HSE06 hybrid DFT run on Cs₆O(NO₃)(N₃)₃ in R3̄c finished: calculated smallest direct gap = 2.54 eV, calculated electronic band gap Eg with SOC included = 2.54 eV
r2SCAN meta-GGA run on FeCo₃Ni₃B₃ in P6₃mc finished: K0 = 237 GPa
r2SCAN meta-GGA run on AuIn₂GaO₅ in P6₃/mmc finished: density ρ = 8.21 g/cc, decomposition energy (negative if stable) = 11 meV/atom, atomisation energy per atom = 4.42 eV/atom
r²SCANh run on Li5MgMnN4 in Pmmn (remark: the magnetic order is undecided) finished: total magnetic moment per atom = 0.00 μB/atom
r²SCAN+U run on Fe₃GaO₆ in Ima2 finished: maximum magnetic moment on an individual atom = 3.96 μB, saturation magnetisation μ_0M_s = 1.07 T, energy change from FM to the most stable non-FM ordering = -113 meV per magnetic atom
rev-vdW-DF2 run on Zr₂NI₂ in P3̄m1 finished: total magnetic moment per atom = 0.00 μB/atom
r2SCAN meta-GGA run on Zr₂CoRh₅ in P4/mmm finished: calculated energy gap = 0.00 eV
r²SCAN+U run on Cr₂MoO₆ in Pbcn finished: density ρ = 5.28 g/cc, decomposition energy (negative if stable) = 56 meV/atom